- Zr3NiCu2Al3 in P31m: r2SCAN density of electronic states g(E) within roughly 0.4 eV on either side of the Fermi level 0.520 states/eV per atom
- tetragonal Ni2HfGe2 in I4/mmm, tetragonal: HSE12s density of electronic states g(E) within roughly 0.4 eV on either side of the Fermi level 0.358 states/eV per atom
- hexagonal Zr6FeGaSn in P-6, hexagonal: r2SCAN volume per atom 20.6 A^3/atom
- MgCd3Hf4Pt6 in Pm: r2SCAN mean Mg–neighbor distance (11 nearest neighbors) 2.986 Å, mean Cd–neighbor distance (11 nearest neighbors) 2.977 Å
- rhombohedral CuGeAsS(11-20) surface in R3m, rhombohedral, 7.6 Å slab: r2SCAN surface energy per unit area 0.62 J m⁻²
- orthorhombic germanium disulfide(100) surface in Fdd2, orthorhombic, 11.9 Å slab: TPSS (remark: doubtful: the cells may differ in a second way, such as a distortion that only some of them made, so their differences needn't come from the stated change) E_vac − E_VBM 6.26 eV
- monoclinic HfH2Se2(010) surface in C2/m, monoclinic, 11.4 Å slab: PBEsol CBM depth below vacuum 4.81 eV
- tetragonal ordered SrMg0.5Zn0.5(110) surface in P4/mmm, tetragonal, 11.0 Å slab: PBEsol calculated bandgap 0.00 eV
- monoclinic Ag2HgSiSe3Te in Cm, monoclinic: r2SCAN calculated minimum direct band gap 0.343 eV
- hexagonal Ni3Ge in P63/mmc, hexagonal, neutral Ni-on-Ge antisite (Ni_Ge), supercell of 24 atoms: HSE06 density of electronic states g(E) within roughly 0.4 eV on either side of the Fermi level 0.344 states/eV per atom, spin polarization near EF -22.25 %, maximum spin magnetic moment on a single atom 1.007 Bohr magnetons
- tetragonal PuIn(101) surface in P4/mmm, tetragonal, 10.5 Å slab: r2SCAN E_vac − EF 3.54 eV
- InGa2Al3P6 in C2, (100) surface, 5.9 Å film: r2SCAN E_vac − E_VBM 5.83 eV